First-principles data

- Ru(0001), with a quarter layer of O in hcp hollows (2×2), reaction SiMe3(NMe2) → SiMe3* + NMe2* (SiMe3(NMe2) = (dimethylamino)trimethylsilane), 1.01 nm² cell: RPBE//r2SCAN+rVV10 (remark: not checked against measurements) energy of the adsorbed products relative to the separated reactants, with surface annealing 0.03 eV